Simulation summary

With vdW-DF-C09, we obtain for BaLi2AlS4 in #23 a density of states within about 0.2 eV of the Fermi level of 0.968 states/eV per atom.
With WC, we obtain for Cs2NaCdF6 in #225 ((001) biaxial strain, ε∥ = +3.6%, ε⊥ = 0) a density of states within about 0.2 eV of the Fermi level of 0.881 states/eV per atom.
With OFR2, we obtain for YZrC2 in P4/mmm (on the lattice of YZrN2) a density of states within about 0.2 eV of the Fermi level of 0.390 states/eV per atom and a mean Fermi velocity of 6.637 10⁵ m/s.
With LDA, we obtain for Ti2As in #129 a density of states within about 0.2 eV of the Fermi level of 0.664 states/eV per atom.
With PBEsol, we obtain for ZrCu4Al in #216 a density of states within about 0.2 eV of the Fermi level of 0.607 states/eV per atom, a shear modulus (Hill average) of 48.83 GPa, a Young's modulus (Hill average) of 132.2 GPa, an elastic constant C11 of 186.4 GPa, an elastic constant C12 of 133.4 GPa and an elastic constant C44 of 73.40 GPa.
With r²SCAN+SOC, we obtain for PdIn2 in #225 a density of states within about 0.2 eV of the Fermi level of 0.362 states/eV per atom and a mean Fermi velocity of 12.16 10⁵ m/s.
With PBEsol, we obtain for BaPt2Cu4 in #139 a density of states within about 0.2 eV of the Fermi level of 0.393 states/eV per atom, a shear modulus (Hill average) of 45.96 GPa, a Young's modulus (Hill average) of 123.5 GPa, an elastic constant C11 of 186.3 GPa, an elastic constant C12 of 121.9 GPa and an elastic constant C13 of 80.59 GPa.
With MS-B86bl, we obtain for CaLaAuCu in Amm2 a density of states within about 0.2 eV of the Fermi level of 0.714 states/eV per atom and a mean Fermi velocity of 4.033 10⁵ m/s.
Calculations on In2Ga2NSb3 in #156 (under +3.6% shear between [11-20] and [0001]) with r²SCAN yield a density of states within about 0.2 eV of the Fermi level of 0.142 states/eV per atom, an energy relative to the unstrained cell of 2.513 meV/atom and a shear stress of 0.838 GPa.
With HSE06, we obtain for HgHf2Ti in P4/mmm (on the lattice of MgHf2Ti) (remark: doubtful) a density of states within about 0.2 eV of the Fermi level of 0.675 states/eV per atom.
Calculations on Sc4NO3 in #221 with TPSS yield a density of states within about 0.2 eV of the Fermi level of 0.320 states/eV per atom.
With r²SCAN, we obtain for FeNi4 in #71 (+3% (100) biaxial strain) a density of states within about 0.2 eV of the Fermi level of 0.933 states/eV per atom, a spin polarisation near the Fermi level of -69.56 %, a largest spin moment on one atom of 3.099 μB, an energy relative to the unstrained cell of 23.97 meV/atom and a mean in-plane stress, positive in tension of 11.39 GPa.
With r²SCAN, we obtain for L12 TiIr3 in Pm-3m (-2% biaxial strain in the (111) plane) a density of states within about 0.2 eV of the Fermi level of 0.618 states/eV per atom, a mean Fermi velocity of 5.138 10⁵ m/s, an energy relative to the unstrained cell of 28.27 meV/atom and a mean in-plane stress, positive in tension of -16.66 GPa.
Calculations on Zr2TiNb6 in #69 (at 6 GPa) with WC yield a density of states within about 0.2 eV of the Fermi level of 1.563 states/eV per atom.
Calculations on YTiPt in #129 (fixed YScPt cell) with HSE06 yield a density of states within about 0.2 eV of the Fermi level of 0.866 states/eV per atom.
With PBEsol, we obtain for α-W2C in P-3m1 a density of states within about 0.2 eV of the Fermi level of 0.470 states/eV per atom, a mean Fermi velocity of 6.881 10⁵ m/s, a Drude plasma energy (mean over directions) of 7.143 eV, a Drude plasma energy (in the basal plane) of 6.553 eV, a Drude plasma energy (along c) of 8.197 eV and a resistivity times mean free path, ρλ (mean over directions) of 7.245 10⁻¹⁶ Ω m².
Calculations on Hf3TiN4 in #139 with vdW-DF-cx yield a density of states within about 0.2 eV of the Fermi level of 0.355 states/eV per atom.
With r²SCAN, we obtain for Ti2TaN3 in #139 a density of states within about 0.2 eV of the Fermi level of 0.423 states/eV per atom, a shear modulus (Hill average) of 181.4 GPa, a Young's modulus (Hill average) of 455.7 GPa, an elastic constant C11 of 541.9 GPa, an elastic constant C12 of 250.3 GPa and an elastic constant C13 of 139.1 GPa.
Calculations on nickel monosilicide in #141 with HISS yield a density of states within about 0.2 eV of the Fermi level of 0.290 states/eV per atom and a mean Fermi velocity of 5.672 10⁵ m/s.
With WC, we obtain for Ti2AuC in #166 a density of states within about 0.2 eV of the Fermi level of 0.895 states/eV per atom and a mean Fermi velocity of 2.259 10⁵ m/s.
Calculations on AgSn in Cmcm with LDA yield a density of states within about 0.2 eV of the Fermi level of 0.379 states/eV per atom and a mean Fermi velocity of 10.00 10⁵ m/s.
With MS-B86bl, we obtain for BaGa4 in #139 a density of states within about 0.2 eV of the Fermi level of 0.281 states/eV per atom.
Calculations on Ta3Cr in #123 (-2% (100) biaxial strain) with MS1 yield a density of states within about 0.2 eV of the Fermi level of 1.070 states/eV per atom, a mean Fermi velocity of 4.941 10⁵ m/s, an energy relative to the unstrained cell of 10.68 meV/atom and a mean in-plane stress, positive in tension of -5.478 GPa.
Calculations on YAl2Si2 in C2/m with HSE03 yield a density of states within about 0.2 eV of the Fermi level of 0.516 states/eV per atom.
With PBEsol, we obtain for YbIn2Sb2 in P-3m1 a density of states within about 0.2 eV of the Fermi level of 1.241 states/eV per atom.
Calculations on NbPt2 in #227 (fixed NbCo2 cell) with optB86b-vdW yield a density of states within about 0.2 eV of the Fermi level of 0.774 states/eV per atom.
With LAK, we obtain for Co2C in Pnnm (-1.5% biaxial strain in the (001) plane) a density of states within about 0.2 eV of the Fermi level of 0.914 states/eV per atom, an energy relative to the unstrained cell of 5.472 meV/atom and a mean in-plane stress, positive in tension of -6.823 GPa.
With PBEsol, we obtain for HfTi3Al2 in P-3m1 a density of states within about 0.2 eV of the Fermi level of 1.034 states/eV per atom, a shear modulus (Hill average) of 69.89 GPa, a Young's modulus (Hill average) of 175.7 GPa, an elastic constant C11 of 221.3 GPa, an elastic constant C12 of 98.06 GPa and an elastic constant C13 of 57.87 GPa.
With LDA, we obtain for MgPd2Cu in #123 a density of states within about 0.2 eV of the Fermi level of 0.203 states/eV per atom and a mean Fermi velocity of 8.147 10⁵ m/s.
With HSEsol+SOC, we obtain for SrCu2Sn2 in #12 a density of states within about 0.2 eV of the Fermi level of 0.303 states/eV per atom.
Calculations on Cu3Au-type MnNi3 ([110] axis strained uniaxially by -2%) with PBEsol yield a density of states within about 0.2 eV of the Fermi level of 1.150 states/eV per atom, a mean Fermi velocity of 2.351 10⁵ m/s, a spin polarisation near the Fermi level of 15.12 %, a largest spin moment on one atom of 3.009 μB, an energy relative to the unstrained cell of 4.274 meV/atom and a uniaxial stress, positive in tension of -6.510 GPa. In the lab, unstrained MnNi3 (Cu3Au type, ordered, Pm-3m) shows an ordered moment of 3.18 μB (for Mn, 298 K, neutron diffraction).
Calculations on HfIrCu in Cmcm (+0.8% biaxial strain in the (010) plane) with HSE06 yield a density of states within about 0.2 eV of the Fermi level of 0.467 states/eV per atom, an energy relative to the unstrained cell of 1.774 meV/atom and a mean in-plane stress, positive in tension of 2.063 GPa.